Calculated properties

formula  symmetry  method  remark  density of states within about 0.4 eV of the Fermi energy [states/eV per atom]  spin polarization ratio near the Fermi energy [%]
VCa<sub>2</sub>O<sub>4</sub>  Fd-3m  r2SCAN+D3(BJ)-ATM  doubtful: the run may have ended in a false, metastable or unconverged electronic or spin state  0.391  100